With r²SCAN, we obtain for ThPt3 (P6_3/mmc) a crystal density of 18.01 g/cm^3, a decomposition energy (negative if stable) of 14 meV/atom, an E_coh per atom of 6.89 eV/atom and an electronic density of states at the Fermi level N(EF) of 0.29 per eV per atom.
Calculations on a SnNb8O21(100) slab (P2/c) with r²SCAN yield a surface energy σ of 0.45 J m-2.
With r2SCAN+rVV10, we obtain for MoTe5O18 (Pc) a crystal density of 6.19 g/cm^3, a decomposition energy (negative if stable) of 5 meV/atom and an E_coh per atom of 4.09 eV/atom.
With r2SCAN+rVV10, we obtain for Sc5BiSb4 (P63/mmc) a V/N of 26.0 Å^3/atom.
With r²SCAN, we obtain for SeO2 (P42/mbc) a bulk modulus of 25 GPa.
Calculations on Li3CuS2 (I-42d) with HSE06 yield a theoretical minimum direct band gap of 3.38 eV and a crystal density of 2.78 g/cm^3.
With DD-r2SCANH with spin-orbit coupling, we obtain for CuMgSi3N5 (Cc) an Eg^dir − Eg (DD-r2SCANH) of 0.00 eV.
Calculations on BaSb2As (C2) with r2SCAN+rVV10 yield a G of 22 GPa and a Young's modulus of elasticity of 53 GPa.
Calculations on OsSbP (P2_1/c) with HSE06 yield a theoretical energy gap of 0.94 eV.
Calculations on BS (boron monosulfide) (C2/m) with rev-vdW-DF2 yield a crystal density of 2.53 g/cm^3 and a decomposition energy (negative if stable) of -62 meV/atom.
With r2SCAN+D4, we obtain for AlSbTeO6 (P312) a net spin moment of 0.00 μ_B/atom.
With r²SCAN, we obtain for LiZn2AlSe4 (I-42m) a net spin moment of 0.00 μ_B/atom.